Within PBE+D3(BJ), HfZr3Se8 [P-3m1] is found to have a lattice constant a of 7.469 Å, a lattice constant c of 6.047 Å, a density of 6.161 g/cm³, a mean distance to the nearest neighbour of 2.675 Å and a mean spacing of the layers of 6.047 Å.